Calculated properties

| Formula | Symmetry | System | Functional | Remark | Result |
|---|---|---|---|---|---|
| VNiGa | I4mm | neutral Ni$_{\mathrm{V}}$ defect, supercell of 27 atoms | DFT (PBEsol) | - | density of states within about 0.4 eV of the Fermi energy 0.819 states/eV per atom |
| (0 1 0)-oriented BaPt$_{2}$InSn surface | P2$_{1}$/m | t$_{film}$ = 4.7 Å | DFT (PBEsol) | - | work function Φ 3.05 eV |
| ZrNiInSe$_{3}$ | Cmcm | Co$_{\mathrm{Ni}}$ defect, 1/6 substitution | HSE06 hybrid DFT | doubtful: the run may have ended in a false, metastable or unconverged electronic or spin state | net spin magnetic moment per cell 7 μ_B |
| ordered ReS0.5Se0.5Te | P-1 | - | rVV10 | - | theoretical band gap E$_{g}$ 0.58 eV |